Computed values

formula, space group, theory, result
Sc5Co2Cu, I4/mcm, r²SCAN, NN Sc–Co separation 2.62 angstrom; NN Sc–Cu separation 2.91 angstrom
monoclinic K2Ca6Si4O15, P2/c, r²SCAN, NN Si–O separation 1.59 angstrom; NN Ca–O separation 2.24 angstrom; NN K–O separation 2.71 angstrom
Ca2Zn2Sn, Cmmm, r²SCAN, shortest Zn–Zn distance 2.59 angstrom; NN Zn–Sn separation 2.87 angstrom; NN Ca–Zn separation 3.04 angstrom
tetragonal ZrRh2Si2, I4/mmm, r²SCAN, shortest Si–Si distance 2.32 angstrom; NN Rh–Si separation 2.36 angstrom; NN Zr–Si separation 3.00 angstrom
orthorhombic Zr2Pd3Si4, Cmce, r²SCAN, NN Pd–Si separation 2.40 angstrom; NN Zr–Si separation 2.87 angstrom
CuSbTe3, P21/m, r²SCAN+rVV10, NN Cu–Te separation 2.59 angstrom; NN Sb–Te separation 2.92 angstrom
BaSr2Ge, Cmcm, r²SCAN, NN Sr–Ge separation 3.30 angstrom; NN Ba–Ge separation 3.51 angstrom
YPtGa3, I4mm, r²SCAN, NN Pt–Ga separation 2.41 angstrom; NN Y–Ga separation 3.12 angstrom
C10H20N4O3, P-1, r²SCAN+rVV10, NN H–O separation 0.99 angstrom; NN H–N separation 1.01 angstrom; NN C–H separation 1.09 angstrom; NN C–O separation 1.23 angstrom; NN C–N separation 1.30 angstrom
Ba2Pt6ZnP, R-3m, r²SCAN, NN Pt–P separation 2.36 angstrom; NN Pt–Zn separation 2.57 angstrom; NN Ba–Pt separation 3.35 angstrom
C8H12O4, P-1, r²SCAN+rVV10, NN H–O separation 0.98 angstrom; NN C–H separation 1.08 angstrom; NN C–O separation 1.22 angstrom
tetragonal K2PdI4, I4/mmm, r²SCAN+rVV10, NN Pd–I separation 2.64 angstrom; NN K–I separation 3.60 angstrom
tetragonal Sr2CoN, P4/mmm, r²SCAN+rVV10, NN Co–N separation 1.78 angstrom; NN Sr–N separation 2.65 angstrom
tetragonal FePd6Cu, P4/mmm, r²SCAN, NN Fe–Pd separation 2.71 angstrom; shortest Pd–Pd distance 2.71 angstrom; NN Pd–Cu separation 2.73 angstrom
monoclinic Ca2Ir2Sn, C2/c, r²SCAN, shortest Ir–Ir distance 2.46 angstrom; NN Ir–Sn separation 2.66 angstrom; NN Ca–Ir separation 3.00 angstrom
trigonal La3Sb2S, P-3m1, r²SCAN+rVV10, NN La–S separation 3.05 angstrom; NN La–Sb separation 3.20 angstrom
tetragonal Sr2RuInN, P4/mmm, r²SCAN, NN Ru–N separation 1.91 angstrom; NN Sr–N separation 2.74 angstrom; NN Sr–In separation 3.34 angstrom
orthorhombic Sr4GeSi3, Pmm2, r²SCAN, shortest Si–Si distance 2.50 angstrom; NN Ge–Si separation 2.55 angstrom; NN Sr–Ge separation 3.26 angstrom; NN Sr–Si separation 3.27 angstrom
trigonal SrLaPt2Ga2, P-3m1, r²SCAN, NN Pt–Ga separation 2.54 angstrom; NN La–Pt separation 3.20 angstrom; NN Sr–Ga separation 3.33 angstrom
monoclinic Co3Ga4, C2/m, r²SCAN, NN Co–Ga separation 2.39 angstrom; shortest Co–Co distance 2.49 angstrom
K3In3RuO8, R-3m, r²SCAN, NN Ru–O separation 2.04 angstrom; NN In–O separation 2.19 angstrom; NN K–O separation 2.71 angstrom
orthorhombic Y2ZrCo2, Immm, r²SCAN, shortest Co–Co distance 2.28 angstrom; NN Zr–Co separation 2.57 angstrom; NN Y–Co separation 2.90 angstrom
monoclinic Rb2SrCl6, C2/m, r²SCAN+rVV10, shortest Cl–Cl distance 2.07 angstrom; NN Sr–Cl separation 2.86 angstrom; NN Rb–Cl separation 3.18 angstrom
tetragonal Ba2SnAs2, P4/mbm, r²SCAN+rVV10, shortest As–As distance 2.52 angstrom; NN Sn–As separation 3.20 angstrom; NN Ba–As separation 3.35 angstrom